Calculated properties

According to PBE0-D3(BJ)//ωB97X-D3(BJ), the gas-phase dissociative electron attachment e⁻ + HfCpBr → HfCp⁻ + Br (remark: not checked against measurements; a ground state's spin is unsure) has a thermochemical onset at 0 K of 4.33 eV. At the PBE0-D3(BJ)//ωB97X-D3(BJ) level, the gas-phase electron-impact dissociative ionization GaHF$_{2}$ + e⁻ → H⁺ + GaF$_{2}$ + 2e⁻ (remark: not checked against measurements) shows a thermochemical onset at 0 K of 16.88 eV. At the ωB97M-V//ωB97X-D3(BJ) level, the gas-phase dissociative electron attachment e⁻ + AsOF2 → AsOF⁻ + F (remark: not checked against measurements) shows a thermochemical onset at 0 K of 1.14 eV. At the PBE0-D3(BJ)//ωB97X-D3(BJ) level, the gas-phase dissociative electron attachment e⁻ + BCl(OiPr) → BCl⁻ + OiPr (remark: not checked against measurements) shows a thermochemical onset at 0 K of 4.26 eV. At the B2GP-PLYP-D3(BJ)//ωB97X-D3(BJ) level, electron attachment to an isolated BCl$_{2}$(O$_{2}$CH) molecule with dissociation into neutral BCl$_{2}$ and the O$_{2}$CH⁻ anion (remark: not checked against measurements) shows a thermochemical onset at 0 K of 2.09 eV. According to ωB97M-V//ωB97X-D3(BJ), the dipolar dissociation (DD) channel e⁻ + HfCl$_{3}$(OSiH$_{3}$) → Cl⁻ + [HfCl$_{2}$(OSiH$_{3}$)]⁺ + e⁻ (gas phase) (remark: not checked against measurements) has a thermochemical onset at 0 K of 8.98 eV. According to ωB97M-V//ωB97X-D3(BJ), the gas-phase ion-pair formation e⁻ + CoMe(CO)3 → Co(CO)3⁺ + CH3⁻ + e⁻ (remark: not checked against measurements; far from the other functionals; a ground state's spin is unsure) has a thermochemical onset at 0 K of 8.41 eV. At the ωB97M-V//ωB97X-D3(BJ) level, the gas-phase dissociative ionization e⁻ + C6H5I → Ph + I⁺ + 2 e⁻ (parent molecule: iodobenzene) shows a thermochemical onset at 0 K of 13.15 eV.